First-principles data

crystal; case; theory; number of gauche defects in the tails [per cell]; avg. no. of bonds to substrate [per molecule]; mean molecule–substrate sulfur–niobium bond distance [Å]
clean Nb(110) single-crystal surface; ordered monolayer of the thiol C18H38S (R-SH → RS* + ½ H2, R = octadecyl), packing density 3.72 molecules/nm², 2 per supercell; rev-vdW-DF2; 0; 4; 2.60